DFT results

| Crystal | Symmetry | Case | Method | Remark | Result |
|---|---|---|---|---|---|
| amorphous In-Ga-Zn oxide (In:Ga:Zn = 1:4:1) | - | O atom (bonded to 3 Ga; 3.00 Å from the defect) at interstitial H (charge +1; as a hydroxyl; nearest metals Ga at 2.5 Å, Ga at 2.5 Å, Ga at 2.8 Å, Ga at 2.8 Å and In at 3.0 Å) | DFT-r2SCAN | such values missed their lab check; a learned potential made the glass | ¹⁷O C_Q -4.83 MHz; quadrupole asymmetry parameter η 0.77 |
| CH2CHCHCH2-precovered Mo(110) (1.8 CH2CHCHCH2 per nm²) with adsorbed N2O | - | 1.12 nm² surface supercell | rev-vdW-DF2 | this method missed its lab check on clean surfaces; the layer rearranges into a higher form than its reference, and a lower one may exist; an adsorbed state may be short-lived; it may split as it lands; the layer has a lower arrangement that the search missed | adsorption energy ΔE_ads (exothermic negative) -2.87 eV |
| reaction RhCp(CO)2* + O* → Rh(cyclo[CCHCHCHCH])(CO)2* + OH* on Rh(211) precovered with 7.9 O per nm² | - | 1.78 nm² surface supercell | harmonic transition-state theory on r2SCAN+rVV10//rev-vdW-DF2 | the same calculation in rev-vdW-DF2 missed its lab check on clean surfaces' barriers; the layer rearranges into a higher form than its reference, and a lower one may exist; an adsorbate's ring lies on the surface, and has nearly left its metal; the barrier may be too high, as the path starts above the reactants' lowest state; the slab's lower magnetic state isn't used; may be too fast, as any rise to the separated fragments isn't counted | log10 of the forward reaction rate per site in s⁻¹ at unit coverages and 200 °C -4.0; log10 of the forward reaction rate per site in s⁻¹ at unit coverages and 300 °C -0.9; log10 of the forward reaction rate per site in s⁻¹ at unit coverages and 400 °C 1.2 |
| wet-etch step cleaving the Si-H bond of SiH2(GeH3)-H (SiGe cluster model) with HF and H3O⁺ in water | - | with 3 extra waters treated explicitly, 1 mol L⁻¹ preassembled etchant, direct pathway involving no adduct | ωB97M-V/SMD//B3LYP-D4 | this method missed its lab check | ΔE‡_elec(gas) contribution to ΔG‡ (25 °C) 55.7 kJ/mol; continuum solvation contribution to the Gibbs energy of activation at 25 °C -10.7 kJ/mol; ZPE contribution to ΔG‡ at 25 °C 3.5 kJ/mol; ΔH‡_thermal (25 °C, excl. ZPE) 0.1 kJ/mol; contribution of the entropy of activation to ΔG‡ at 25 °C (−TΔS‡) 49.4 kJ/mol |
| the product complex of the gas-phase protolysis Rh(EtCp)(chd) + HBr → Rh(chd)Br + EtCpH | - | singlet; EtCpH: 1-ethylcyclopentadiene, chd: 1,3-cyclohexadiene | ωB97X-D3(BJ) | - | H–C distance (bond formed in the reaction) 1.10 angstrom; MBO of the H–C bond that forms in the reaction 0.93 |
| Si DB backed by three C atoms near the 4H-SiC(0001)/Al2O3 interface | - | 0.9 Å into the 4H-SiC from interface 1, the Si face, (0001), of 4H-SiC against Al2O3, total charge -1, reaction: among the atoms of Si-H + H in a bond of the channel, a step that breaks C-H, Si-H, O-Al and Al-O and forms Si-C, Si-H, O-Al, Al-O, Al-H, Al-O, O-Al and Al-H | HISS | one path at one site in one model; not checked against measurements | reaction energy, ΔE -2.60 eV |
| ordered Mg0.5Zn0.5Se | P-4m2 | zinc-site strontium (Sr(Zn)), ordered alloy, chemical potentials referenced to the elemental phases | DFT-HSE06 | not checked against measurements | formation energy for EF in the middle of the band gap -1.34 eV; stable charge state q at midgap EF 0.00 e; ΔEf(q = 0) with the Fermi energy at the VBM -1.34 eV |
| Si3H8* → SiH3SiHSiH3* + H* on Br-precovered, Si-terminated tetragonal WSi2(112) (6.4 Br/nm²) | - | 1.24 nm² surface supercell | harmonic transition-state theory on rev-vdW-DF2 | this method missed its lab check on clean surfaces' barriers; the surface itself rearranges; the layer has a lower arrangement that the search missed; the layer rearranges into a higher form than its reference, and a lower one may exist | lg(k_fwd/s⁻¹) at 200 °C 0.8; lg(k_fwd/s⁻¹) at 300 °C 2.6; lg(k_fwd/s⁻¹) at 400 °C 3.9 |
| c-In2O3 | - | oxygen-site arsenic (As(O)), μ_tot(q = +5) = 0 μB, μ_tot(q = +4) = 1 μB, q = +5 in a metastable atomic configuration | DFT-r2SCAN | it has rearranged away from the named sites; one charge is never the lowest (negative U); an unsure charge correction; one vibration describes it poorly; such values missed their lab check | SHR in charge state +5, from the geometry of charge state +4 33; energy of the effective phonon mode at charge +5, 1D configuration coordinate for the +5/+4 transition 36 meV; energy of the effective phonon mode at charge +4, 1D configuration coordinate for the +5/+4 transition 29 meV |
| Co_6 on hydroxylated m-HfO2(-111) (2.3 terminal and 2.3 bridging OH groups per nm²) | - | lowest-energy geometry found, no chemical reaction with the support | r2SCAN+rVV10 | this method missed its lab check; rests on an intact structure that is metastable against reacting with the surface | Eb/n relative to isolated adatoms (positive = attractive) 0.99 eV; detachment energy of one atom to an isolated adatom 1.10 eV; mean adsorption energy per atom relative to free atoms (positive = exothermic) 3.09 eV; E_4 + E_2 − EN (adsorbed clusters, N the total number of atoms) 1.24 eV; E_3 + E_3 − EN (adsorbed clusters, N the total number of atoms) 1.25 eV |
| alpha-quartz SiO2 | P3221 | Al on Si's site next to interstitial F, net spin 1 μB at charge +1 and 0 μB at charge 0 | DFT-r2SCAN | the same atoms are lower as another defect; one charge would lose its carrier to a band; depends on the cell's size; this method missed its lab check | (+/0) defect level above the top of the valence band -0.18 eV; (+/0) defect level below the bottom of the conduction band 6.79 eV |
| zinc blende Al0.67Sc0.33N co-doped with 4.17% Mg and 4.17% Si on the cation sites | - | no applied stress, one SQS realization with cell contents Al28Sc16Si2Mg2N48 | HSE06 on r2SCAN+rVV10 geometries | this method missed its lab check | theoretical bandgap (counting any defect levels) 3.64 eV |
| gas-phase ligand exchange between ScBr3 and Al(C2H5)3 to form Sc(C2H5)Br2 and Al(C2H5)2Br | - | - | ωB97M-V//ωB97X-D3(BJ) | not checked against measurements | enthalpy of reaction at 298 K 16.0 kJ/mol; free enthalpy of reaction ΔrG at 100 °C and 1 bar 9.6 kJ/mol; free enthalpy of reaction ΔrG at 200 °C and 1 bar 7.6 kJ/mol; free enthalpy of reaction ΔrG at 300 °C and 1 bar 5.6 kJ/mol; free enthalpy of reaction ΔrG at 400 °C and 1 bar 3.5 kJ/mol |
| SiHMe3 adsorbed on hydroxylated wurtzite ZnO(0001), with 5.6 bridging OH per nm² | - | coverage 0.92 per nm², intact | r2SCAN+rVV10 | the slab has an unscreened polarization field; at best metastable, as a reacted form is lower in r2SCAN+rVV10 | adsorption-induced deformation energy of the surface 0.02 eV; distortion energy of the adsorbate, E_dist,ads 0.01 eV; interaction energy between the deformed adsorbate and the deformed surface -0.60 eV; nonlocal dispersion component of E_ads -0.35 eV |
| tetragonal GeO2 | - | germanium-site manganese (Mn(Ge)), charge 0, spin 3/2, about D2h symmetry, nucleus: Mn with 6 O at 1.88 to 1.91 Å, part of the defect and with the most spin | DFT-HSE06 | not checked against measurements | ⁵⁵Mn NQCC (eQV_zz/h) -13.8 MHz; η 0.29 |
| indium zinc oxide (amorphous, 5 In per 1 Zn) | - | O atom (bonded to 3 In and 1 Zn; 2.99 Å from the defect) at interstitial H (charge -1; as H on metal; nearest metals In at 1.9 Å, In at 1.9 Å, In at 3.2 Å, In at 3.2 Å and In at 3.5 Å) | DFT-r2SCAN | not checked against measurements; a learned potential made the glass; usually not the lowest form at this charge; includes a lasting rearrangement of the glass; without the cell's charged background, about 0.2 eV higher per unit of positive charge; with the core hole its sign may differ | initial-state O 1s binding energy relative to the average for oxygen in the defect-free film 0.15 eV; O 1s binding energy shift without final-state effects, relative to the same atom in the absence of the defect 0.20 eV |
| Pca2_1 ZrO2 (100) slab in vacuum (6 cation layers) | - | polar along c, 1×2 lateral cell, bare faces, Ta–N co-doping (1 Ta for Zr, 1 N for O) per 51 Å², at the first subsurface cation layer | one-shot HSE06 on r2SCAN+rVV10 orbitals and geometries | not checked against measurements; the doped film is only metastable; the k-mesh can miss a band edge | ionization energy (IE) on the side nearer the dopant atoms 8.13 eV; ionisation potential of the surface furthest from the dopants 8.19 eV; electron affinity χ on the dopant side 3.06 eV; EA (far face) 3.12 eV; theoretical bandgap (counting any surface states) 5.07 eV |
| the reactant complex of the gas-phase ligand exchange Cu(iPr-amd) + SiH2I2 → CuI + SiH2IN(C(CH3)(NCH(CH3)2))(CH(CH3)2) | - | singlet; iPr-amd: N,N'-diisopropylacetamidinate | ωB97X-D3(BJ) | - | Cu–N distance (bond broken in the reaction) 1.99 angstrom; Cu-N Mayer bond order (bond broken by the reaction) 1.06; Si–I distance (bond broken in the reaction) 2.41 angstrom; Si-I Mayer bond order (bond broken by the reaction) 1.16; Cu–I distance (bond formed in the reaction) 3.36 angstrom; MBO of the Cu–I bond that forms in the reaction 0.07 |
| amorphous In-Ga-Zn oxide (In:Ga:Zn = 5:1:3) | - | Zn atom (bonded to 4 O; 3.63 Å from the defect) at interstitial H (charge -1; as H on metal; nearest metals In at 1.8 Å, In at 2.0 Å, Zn at 2.5 Å, Zn at 2.7 Å and In at 2.9 Å) | DFT-r2SCAN | such values missed their lab check; a learned potential made the glass; usually not the lowest form at this charge | C_Q (e²qQ/h) of ⁶⁷Zn 21.3 MHz; quadrupole asymmetry parameter η 0.34 |
| O at the Σ17 (530)[001] symmetric tilt grain boundary in bcc W | - | one solute atom per 0.88 nm² | DFT-r2SCAN | this method missed its lab check | min E_seg vs. interstitial solute in bulk W (E_seg < 0: segregation favored) -2.97 eV |
| BeO:Zn (16.7 cat%), layered hexagonal structure with the layers fixed flat | - | no applied stress, one SQS realization with cell contents Be40Zn8O48 | r2SCAN+rVV10 | - | average QTAIM atomic charge of Be 1.76 e; average QTAIM atomic charge of Zn 1.31 e; average QTAIM atomic charge of O -1.69 e |
| SiH3Cl* → SiH2Cl* + H* on the Si-terminated TaSi2(10-12) surface with 3.9 N(CH3)2/nm² preadsorbed | - | 1.53 nm² surface supercell | optB88-vdW//rev-vdW-DF2 | the same calculation in rev-vdW-DF2 missed its lab check on clean surfaces' barriers; a pose with a barely broken bond is lower; an adsorbed state may be short-lived; the saddle has no imaginary mode on a rigid slab; the layer rearranges into a higher form than its reference, and a lower one may exist | energy barrier for the surface reaction from the adsorbed initial state 0.32 eV |
| sapphire (Al2O3) | - | complex of oxygen-site chlorine and oxygen-site nitrogen (Cl(O)–N(O)), charge +1, spin 1/2, about C1 symmetry, nucleus: Al with 4 O at 1.75 to 2.13 Å, 1 N at 2.02 Å and 1 Cl at 2.15 Å, 2.02 Å from the atom with the most spin | DFT-HSE06 | - | ²⁷Al quadrupolar coupling constant 7.93 MHz; η 0.51; site spin magnetisation (Voronoi-cell integration) 0.008 electrons; p contribution to the site's PAW-sphere spin magnetisation 0.002 electrons; d-orbital spin population in the atom's PAW sphere 0.003 electrons |
| AlN(10-10), with one OH on each top Al and one H on each top N | - | gain peak (mostly the O-H stretch of weakly hydrogen-bonded OH bonded to Al) in the infrared difference spectrum (after less before, reacting groups only, field normal to the surface, 20 cm-1 line width) of the step O-H* + Hf(NMe2)4 → O-Hf(NMe2)3* + HNMe2, 0.9 nm² cell | r2SCAN+rVV10 | not checked against measurements; noisy force constants; the product may have lower forms | IR intensity gained per cell (single-line equivalent at equal height) 33 km/mol |